DFT results

With r2SCAN+rVV10, we obtain for BiNb3Te3 in P63/m a formation energy of -0.39 eV/atom. With r2SCAN+rVV10, we obtain for SeF in P1 a formation energy of -1.09 eV/atom. With DFT (r2SCAN), we obtain for Pd6PtAg2 in C2/m a formation energy of -0.03 eV/atom. Calculations on Hf3RuN in Cmcm with DFT (r2SCAN) yield a formation energy of -1.10 eV/atom. With DFT (r2SCAN), we obtain for AuIn6Ge2 in P-62m a formation energy of 0.01 eV/atom. With DFT (r2SCAN), we obtain for ZrTiInAl in P4mm a formation energy of -0.39 eV/atom. Calculations on Ba3Rh7B2 in R-3m with DFT (r2SCAN) yield a formation energy of -0.35 eV/atom. Calculations on RbLiSeF6 in P312 with DFT (r2SCAN) yield a formation energy of -2.36 eV/atom.